Computed values

[DFT (r2SCAN)] tetragonal YPd5Ga in P4/mmm, tetragonal: reflectivity (450 nm) = 53 %, reflectivity (550 nm) = 53 %, reflectivity (633 nm) = 51 %, reflectivity (650 nm) = 51 %
[r2SCAN+rVV10] monoclinic RbAg2As3Se6 in P21/c, monoclinic: calculated minimum direct energy gap = 1.41 eV
[DFT (r2SCAN)] tetragonal NdRu2Si2 in I4/mmm, tetragonal, Mössbauer signal from 99Ru nuclei: Ru IS vs. Ru metal = -0.30 mm/s, signed quadrupole coupling constant (QCC) of Ru = 0.46 mm/s, principal EFG component Vzz at the Ru site = 5.89 ×10²¹ V/m², asymmetry parameter of the electric field gradient at Ru = 0.00
[DFT (r2SCAN)] monoclinic Ca2Ru3O8 in C2/m, monoclinic, Mössbauer signal from 99Ru nuclei: mean isomer shift δ with respect to metallic ruthenium = -0.26 mm/s
[DFT (r2SCAN)] monoclinic CaSe2O5 (calcium pyroselenite) in C2/c, monoclinic: density of states effective mass for electrons = 5.2 m₀, Nc at room temperature = 3e+20 cm^-3, splitting between the lowest and second-lowest conduction bands = 0.30 eV, hole effective mass mp* = 4.4 m₀, hole DOS effective mass = 6.8 m₀, 300 K effective density of valence-band states NV = 4.5e+20 cm^-3
[r2SCAN shifted to the HSE06 gap] monoclinic KNdP4O12 (potassium neodymium tetraphosphate) in P21, monoclinic: static refractive index n(0) = 1.59, high-frequency dielectric constant ε∞ = 2.54, refractive index n (λ = 589 nm) = 1.61, birefringence in the long-wavelength limit = 0.008, refractive-index anisotropy at 589 nm = 0.009, constringence = 78; vs observed: refractive index 1.6 (monoclinic)
[DFT (r2SCAN)] tetragonal YSc2Pt9 in P4/mmm, tetragonal: optical absorption per unit volume of a small spherical particle in water between 400 and 700 nm = 7.4 μm²/μm³, optical absorption per unit volume of a small spherical particle in water between 700 and 1350 nm = 4.7 μm²/μm³
[hybrid DFT (HSE06)] monoclinic Na2CeUCl8 in P2/m, monoclinic: calculated energy gap = 2.52 eV
[DFT (r2SCAN)] hexagonal NaMo3Se3 in P63/m, hexagonal: imaginary dielectric function ε2 (interband only) at 3 eV = 14, imaginary dielectric function ε2 (interband only) at 5 eV = 12
[r2SCAN+rVV10] triclinic C13H12F3N5 in P-1, triclinic: average net Bader charge per C atom = 0.43 e, average net Bader charge per H atom = 0.07 e, average net Bader charge per N atom = -0.88 e, average net Bader charge per F atom = -0.68 e
[DFT (r2SCAN)] rhombohedral Li2SrCu2As2 in R-3m, rhombohedral: CIELAB lightness L* = 68, CIELAB a* = 1, b* coordinate in CIELAB colour space = 1, chroma (C*ab) = 1
[hybrid DFT (HSE06)] LaCmO2Cl2 in P4mm: calculated energy gap = 5.63 eV
[r2SCAN+rVV10 shifted to the HSE06 gap] Mg2Cd2TeSe3 in C2: static refractive index n(0) = 2.33, high-frequency dielectric constant ε∞ = 5.41, refractive index n (λ = 589 nm) = 2.50, birefringence in the long-wavelength limit = 0.007, refractive-index anisotropy at 589 nm = 0.011, direct absorption edge (α = 1 μm⁻¹) = 2.45 eV
[DFT (r2SCAN)] hexagonal Laves phase HfAl2: G-modulus = 101 GPa, Young's modulus of elasticity = 240 GPa, transverse contraction ratio = 0.19, crystallographic density Dx = 7.53 g/cm3, bulk modulus of elasticity = 128 GPa, Ranganathan–Ostoja-Starzewski anisotropy index = 0.02; vs observed: density 7.532 g/cm³ (X-ray)
[DFT (r2SCAN)] orthorhombic Cu8Zn2Al in Immm, orthorhombic: absolute value of eQV_zz/h at the aluminum nucleus = 2.45 MHz, highest NQR transition frequency for Al = 0.709 MHz
[r2SCAN+rVV10] La4SbAs2Te in P2/m (remark: metallic, and in good metals electrons carry most of the heat): Pugh's ratio B/G = 1.72, P-wave velocity VP = 4.32 km s⁻¹, transverse elastic wave velocity vt = 2.47 km s⁻¹, mean acoustic wave velocity = 2.75 km s⁻¹, Debye temp. = 258 K, minimum lattice thermal conductivity = 0.51 W/mK
[r2SCAN+rVV10] monoclinic K2LaPaSe4 in P2/m, monoclinic: (ρλ)_max (worst transport axis) = 170 ×10⁻¹⁶ Ω m², spin polarisation of the current = 79 %
[DFT (r2SCAN)] tetragonal MnFe3Rh4 in P4/mmm, tetragonal: ΔEf = -0.31 eV atom⁻¹
[DFT (r2SCAN)] orthorhombic EuCo2Ga3 in Cmcm, orthorhombic: ΔEf = -0.38 eV atom⁻¹
[r2SCAN+rVV10] monoclinic C2H10N2O6P2Zn2 in P21/c, monoclinic: G-modulus = 13.3 GPa, Young's modulus of elasticity = 35.0 GPa, transverse contraction ratio = 0.32, crystallographic density Dx = 2.46 g/cm3, bulk modulus of elasticity = 24.5 GPa, Ranganathan–Ostoja-Starzewski anisotropy index = 4.1
[r2SCAN+U] CuHgF4 in I4/mcm: mean Bader basin volume V_Bader of Cu = 10.2 Å^3, mean Bader basin volume V_Bader of Hg = 16.5 Å^3, mean Bader basin volume V_Bader of F = 12.6 Å^3
[r2SCAN+rVV10] monoclinic Tl3Ba2USe6 in C2/m, monoclinic: absolute local spin moment on U including SOC = 1.24 μB
[DFT (r2SCAN)] rhombohedral Ni2PtSi4 in R-3m, rhombohedral: reflectivity (450 nm) = 43 %, reflectivity (550 nm) = 44 %, reflectivity (633 nm) = 50 %, reflectivity (650 nm) = 51 %
[r2SCAN+rVV10] C11H12Cl2N2OS2 in P-1: 2p orbital population per C atom (occupied states) = 2.7, normalized first moment of the occupied C 2p projected density of states about the VBM = -5.33 eV, 1s orbital population per H atom (occupied states) = 0.7, normalized first moment of the occupied H 1s projected density of states about the VBM = -5.64 eV, 2p orbital population per O atom (occupied states) = 4.6, normalized first moment of the occupied O 2p projected density of states about the VBM = -3.15 eV